DFT results

- CdMn4Se4Te (space group Cm): DFT (r2SCAN) (remark: not the ground state; doubtful: it includes the strain energy of another functional's geometry) formation energy -0.8 eV/atom
- MoFr2OI5 (space group I4mm, #107): TPSS (remark: not the ground state; doubtful: it includes the strain energy of another functional's geometry) formation energy -1.1 eV/atom
- P4SeTe5 (space group C2/m, #12): r2SCAN+SOC (remark: doubtful: it includes the strain energy of another functional's geometry) formation energy 0.2 eV/atom
- In2ScAlAs4 (space group R3m): r2SCAN+D3(BJ)-ATM (remark: doubtful: it includes the strain energy of another functional's geometry) formation energy -0.6 eV/atom
- Be2Cd2SSe3 (space group P3m1, #156): DFT (PBEsol) formation energy -0.6 eV/atom
- Ru7Al2 (space group P-3m1): PET-OMat-S (machine-learned potential) formation energy 0.0 eV/atom
- CdMg3S3Se (space group Pmm2): r2SCAN+D3(BJ) formation energy -1.4 eV/atom
- RbKPdCl4 (space group Pmmm): AM05 formation energy -1.5 eV/atom
- AlGa6Sb7 (space group R3m, #160): DFT (PBEsol) formation energy -0.1 eV/atom
- BiIn2S (space group R-3m, #166): DFT (PBEsol) formation energy -0.2 eV/atom
- MgYAuAg (space group F-43m): DFT (LDA) formation energy -0.6 eV/atom
- Ru3WTa4 (space group I4/mmm, #139): DFT (PBEsol) formation energy -0.3 eV/atom